Computed values

MoNbS2Se2 in P3m1, I on the Se site (next to 3 Nb), 1 in 8 by rev-vdW-DF2 => substitution energy E_sub -0.05 eV
AgIn5Te8 in P-42m, Cl substituting for Te (next to 3 In), 1 in 16 by LDA (remark: doubtful: it includes the strain energy of another functional's geometry) => substitution energy E_sub -0.33 eV
Sr2Ta2O7 in Cmcm, K substituting for Sr (12-fold site), 1 in 8 by HSE06 => substitution energy E_sub 5.60 eV
soluble anhydrite (calcium sulphate) in P6422, Ta on the S site, 1 in 6 by r2SCAN => substitution energy E_sub -0.55 eV